When the CH3NC(CH)O adsorbate on Ru(10-11) is calculated with rev-vdW-DF2 (remark: this method missed its lab check), the E_form using CH4, H2O, NH3 and H2 gases as references is 2.39 eV.
We ran HSE06 (relaxed in HSE06) on F interstitial defect in amorphous InGaZnO4, cooling rate = 3 K/ps (site occupied as fluoride at defect charge -1, F shared by two Zn cations 2.06 and 2.08 Å away, electron chemical potential at the CBM, ½F2 reference state) (remark: a learned potential made the glass; not checked against measurements; one site in one model) and found that its E_form, charge state -1 is -2.87 eV.
We ran optB88-vdW//rev-vdW-DF2 on atomic hydrogen adsorbed on molybdenum (110) with C6H6 preadsorbed at 1.7 per nm² (in-plane cell area 1.75 nm²) (remark: the same calculation in rev-vdW-DF2 missed its lab check on clean surfaces) and found that its ΔEf (vs. H2(g)) is -0.69 eV.
We ran RPBE//rev-vdW-DF2 on SiH3 adsorbed on Rh(111) already carrying 7.0 Cl adatoms per square nanometre (in-plane cell area 1.01 nm²) (remark: the same calculation in rev-vdW-DF2 missed its lab check on clean surfaces; an adsorbed state may be short-lived) and found that its E_f (vs. SiH4(g), H2(g)) is -0.12 eV.